According to PET-OMAD-S+D3(BJ) (machine-learned potential), monoclinic AgAuCl₄ [C2/c] (+1% (001) biaxial strain) has an energy relative to the unstrained cell of 0.297 meV/atom and a mean in-plane stress, positive in tension of 0.214 GPa.
According to MACE-MPA-0 (machine-learned potential), tetragonal AgNi₂VS₄ [P4̄2m] (+2.4% [110] uniaxial strain) has an energy relative to the unstrained cell of 1.582 meV/atom and a uniaxial stress, positive in tension of 1.081 GPa.
At the GGA-PBEsol level, cubic BeZn₃Te₄ [P4̄3m] (-1.5% (001) biaxial strain) shows an energy relative to the unstrained cell of 3.162 meV/atom and a mean in-plane stress, positive in tension of -1.196 GPa.
According to PET-OMAD-S (machine-learned potential), monoclinic Ta₄NbW [C2/m] (-1.6% (010) biaxial strain) has an energy relative to the unstrained cell of 4.835 meV/atom and a mean in-plane stress, positive in tension of -2.824 GPa.